Calculated properties

[transition-state theory on optB88-vdW//r²SCAN+rVV10] methylated a-SiO2 (SiOCH model) with 2.8 Si-CH3 and 1.4 OH per nm², bis(ethylcyclopentadienyl)ruthenium adsorbed on a full inhibitor layer of (3-aminopropyl)triethoxysilane (bound by APTES + H* → SiC7H18NO2* + C2H6O; 0.7 per nm²), at a gas pressure of 10 Pa, in a 1.45 nm² simulation cell (remark: not checked against measurements; one patch of a glass that a learned potential made; the slab may have a lower form; with estimated vibrations): log10 of the equilibrium fractional coverage by the intact molecule, ignoring reactions (250 °C) = -4.3
[transition-state theory on ωB97M-V//r²SCAN+rVV10] amorphous HfO2 surface with an OH density of 6.7 nm⁻², tetrakis(dimethylamido)hafnium adsorbed on a full inhibitor layer of (dimethylamino)dimethyl(3,3,3-trifluoropropyl)silane (bound by SiMe2(C2H4CF3)(NMe2) + H* → SiC5H10F3* + C2H7N; 1.7 per nm²), less one molecule per cell,, at a gas pressure of 10 Pa, in a 1.19 nm² simulation cell (remark: not checked against measurements; one patch of a glass that a learned potential made; with estimated vibrations): log10 of the equilibrium fractional coverage by the intact molecule, ignoring reactions (250 °C) = -2.5